compound, symmetry, case, functional, remark, result
Mn₄RhCo₃, I4/mmm, -, PBEsol, -, total magnetic moment per atom 2.00 μB/atom
yttrium scandium oxide (Y3ScO6), "R-3, #148", "manganese substituting for yttrium, x_Mn = 8.33%", r²SCAN, -, theoretical gap between the highest occupied and lowest unoccupied levels 1.663 eV
(100)-oriented NbVB surface, I4/mmm, 8.2 Å film, PBEsol, -, electron work function 4.04 eV
ScBi₂SbTe₆, Pm, "sheet, 2 layers", HISS, doubtful, ionization energy 5.79 eV